HISS run on O vacancy with added NH near the interface of amorphous Al2O3 on amorphous InGaZn4O7, 0.2 Å into the amorphous Al2O3 from interface 1 (remark: one site in one model; shallow levels aren't counted; the passivant doesn't stay bonded at the defect) finished: thermodynamically stable charge state with E_F at the valence band maximum of amorphous InGaZn4O7 = 2 e, stable charge state at the CBM of amorphous InGaZn4O7 = 0.00 e
TASK run on an O vacancy with added 2 H near the interface of amorphous HfO2 on amorphous InGaZn4O7, 1.8 Å into the amorphous HfO2 from interface 1 (remark: one site in one model; shallow levels aren't counted; the passivant doesn't stay bonded at the defect) finished: thermodynamically stable charge state with E_F at the valence band maximum of amorphous InGaZn4O7 = 4 e, stable charge state at the CBM of amorphous InGaZn4O7 = 2 e